Simulation summary

1. Cd2Zn3S2Se3 in Imm2, -1.5% uniaxial strain along [010]: DFT (r2SCAN) (remark: without LO-TO splitting) maximum zone-center phonon frequency (no LO-TO splitting) 305 cm⁻¹